Simulation summary

At the HSE06 on r2SCAN geometries level, an O atom (bonded to 2 Ga and 1 Zn; 3.26 Å from the defect) at interstitial H (charge -1; as H on metal; nearest metals Ga at 1.7 Å, Ga at 1.8 Å, Zn at 2.7 Å, Zn at 3.0 Å and Ga at 3.1 Å) in amorphous gallium-zinc oxide (2:1 Ga:Zn) (remark: such values missed their lab check; a learned potential made the glass; usually not the lowest form at this charge) shows a C_Q(¹⁷O) of 6.13 MHz.
According to DFT (r2SCAN), an O atom (bonded to 4 In at 2.15 to 2.22 Å) in amorphous indium-zinc oxide (5:1 In:Zn) (melt-quench model no. 7, without defects) (remark: such values missed their lab check; a learned potential made the glass; the sign means little, as η is near 1) has a C_Q(¹⁷O) of 1.21 MHz and an asymmetry ηQ of the quadrupole coupling tensor of 0.95.
According to DFT (r2SCAN), an O atom (bonded to 2 Ga and 1 Zn; 2.96 Å from the defect) at an O vacancy holding two H (charge +2; as one H on metal and a hydroxyl; the missing O was bonded to 3 Ga; nearest metals Ga at 1.6 Å, Ga at 2.6 Å, Ga at 3.0 Å, Ga at 3.3 Å and Ga at 3.3 Å) in amorphous gallium-zinc oxide (5:1 Ga:Zn) (remark: such values missed their lab check; a learned potential made the glass; the sign means little, as η is near 1) has a C_Q(¹⁷O) of 5.63 MHz and an asymmetry ηQ of the quadrupole coupling tensor of 0.91.
According to LAK on r2SCAN geometries, an O atom (bonded to 3 In and 1 Ga; 3.10 Å from the defect) at an O vacancy holding two H (charge 0; as two H on metals; the missing O was bonded to 1 In, 1 Ga and 2 Zn; nearest metals Zn at 1.9 Å, Zn at 2.0 Å, In at 2.2 Å, Ga at 2.3 Å and Ga at 3.6 Å) in amorphous In-Ga-Zn oxide (In:Ga:Zn = 1:4:1) (remark: such values missed their lab check; a learned potential made the glass; includes a lasting rearrangement of the glass) has a C_Q(¹⁷O) of 1.85 MHz.
At the HSE06 on r2SCAN geometries level, an O atom (bonded to 1 In and 2 Ga at 1.82 to 2.18 Å) in In-Ga-Zn oxide (amorphous, 1:2:1 metal atomic ratio) (melt-quench model no. 5, without defects) (remark: such values missed their lab check; a learned potential made the glass) shows a C_Q(¹⁷O) of 5.42 MHz.
At the DFT (r2SCAN) level, an O atom (bonded to 1 In and 3 Zn; 3.68 Å from the defect) at an O vacancy (charge +2; the missing O was bonded to 1 In and 3 Zn; nearest metals Zn at 2.1 Å, Zn at 2.1 Å, In at 2.5 Å, Zn at 2.8 Å and In at 3.3 Å) in amorphous indium-zinc oxide (1:3 In:Zn) (remark: such values missed their lab check; a learned potential made the glass) shows a C_Q(¹⁷O) of -2.55 MHz and an asymmetry ηQ of the quadrupole coupling tensor of 0.61.
According to DFT (r2SCAN), an O atom (bonded to 1 Ga and 3 Zn at 1.88 to 2.00 Å) in In-Ga-Zn oxide (amorphous, 1:3:6 metal atomic ratio) (melt-quench model no. 5, without defects) (remark: such values missed their lab check; a learned potential made the glass) has a C_Q(¹⁷O) of -2.92 MHz and an asymmetry ηQ of the quadrupole coupling tensor of 0.37.
At the HSE06 on r2SCAN geometries level, an O atom (bonded to 1 Ga and 2 Zn; 2.91 Å from the defect) at an O vacancy holding one H (charge +1; as H on metal; the missing O was bonded to 1 Ga and 2 Zn; nearest metals Ga at 1.8 Å, Zn at 1.9 Å, Zn at 2.4 Å, Zn at 3.3 Å and Zn at 3.6 Å) in amorphous gallium-zinc oxide (1:5 Ga:Zn) (remark: such values missed their lab check; a learned potential made the glass) shows a C_Q(¹⁷O) of 5.07 MHz.
According to HSE06 on r2SCAN geometries, an O atom (bonded to 3 In at 2.09 to 2.17 Å) in In-Ga-Zn oxide (amorphous, 3:1:1 metal atomic ratio) (melt-quench model no. 6, without defects) (remark: such values missed their lab check; a learned potential made the glass) has a C_Q(¹⁷O) of 5.70 MHz.
According to HSE06 on r2SCAN geometries, an O atom (bonded to 2 In and 1 Ga at 1.82 to 2.12 Å) in amorphous indium-gallium oxide (1:1 In:Ga) (melt-quench model no. 7, without defects) (remark: such values missed their lab check; a learned potential made the glass) has a C_Q(¹⁷O) of 4.97 MHz.
According to DFT (r2SCAN), an O atom (bonded to 1 In, 1 Ga and 1 Zn at 1.85 to 2.10 Å) (the lower in coupling of 2 such) in In-Ga-Zn oxide (amorphous, 1:1:2 metal atomic ratio) (melt-quench model no. 7, without defects) (remark: such values missed their lab check; a learned potential made the glass) has a C_Q(¹⁷O) of 5.27 MHz and an asymmetry ηQ of the quadrupole coupling tensor of 0.70.
At the LAK on r2SCAN geometries level, an O atom (bonded to 4 In; 2.10 Å from the defect) at an O vacancy (charge +2; the missing O was bonded to 4 In; nearest metals In at 2.2 Å, In at 2.3 Å, In at 2.3 Å, In at 2.5 Å and In at 3.6 Å) in amorphous indium-gallium oxide (2:1 In:Ga) (remark: such values missed their lab check; a learned potential made the glass) shows a C_Q(¹⁷O) of -1.65 MHz.
At the LAK on r2SCAN geometries level, an O atom (bonded to 1 In, 2 Ga and 1 Zn; to 2 Ga and 1 Zn without the defect; 2.68 Å from the defect) at an O vacancy holding two H (charge +2; as one H on metal and a hydroxyl; the missing O was bonded to 2 Ga and 2 Zn; nearest metals Zn at 1.5 Å, Ga at 1.9 Å, Zn at 2.2 Å, Ga at 2.3 Å and Ga at 3.3 Å) in In-Ga-Zn oxide (amorphous, 1:3:2 metal atomic ratio) (remark: such values missed their lab check; a learned potential made the glass; the sign means little, as η is near 1) shows a C_Q(¹⁷O) of 3.17 MHz.
According to DFT (r2SCAN), an O atom (neighbours Ga at 1.85 Å (which has 4 O), Ga at 1.92 Å (4 O), Zn at 1.96 Å (4 O); 2.76 Å from the defect) at an O vacancy (charge 0; the missing O was bonded to 2 Ga and 1 Zn; nearest metals Zn at 1.5 Å, Ga at 1.9 Å, Ga at 2.4 Å, Zn at 3.2 Å and Zn at 3.4 Å) in amorphous gallium-zinc oxide (1:2 Ga:Zn) (remark: such values missed their lab check; a learned potential made the glass; the sign means little, as η is near 1) has a C_Q(¹⁷O) of 5.54 MHz and an asymmetry ηQ of the quadrupole coupling tensor of 1.
According to DFT (r2SCAN), an O atom (bonded to 2 In and 2 Zn; to 2 In and 1 Zn without the defect; 3.62 Å from the defect) at an O vacancy with one H 4.2 Å away (charge -1; as H on metal; the missing O was bonded to 1 In and 2 Ga; the metals nearest to the vacant site are Zn at 1.7 Å, In at 1.8 Å, In at 2.3 Å, In at 2.4 Å and Ga at 3.5 Å) in In-Ga-Zn oxide (amorphous, 4:1:1 metal atomic ratio) (remark: such values missed their lab check; a learned potential made the glass; metals trap two of the electrons, and in HSE06 such forms are almost never as stable as charge +1) has a C_Q(¹⁷O) of 3.95 MHz and an asymmetry ηQ of the quadrupole coupling tensor of 0.38.
At the DFT (r2SCAN) level, an O atom (bonded to 1 In and 3 Ga at 1.90 to 2.54 Å) in amorphous In-Ga oxide (In:Ga = 1:2) (defect-free, quenched sample 6) (remark: such values missed their lab check; a learned potential made the glass) shows a C_Q(¹⁷O) of 2.85 MHz and an asymmetry ηQ of the quadrupole coupling tensor of 0.23.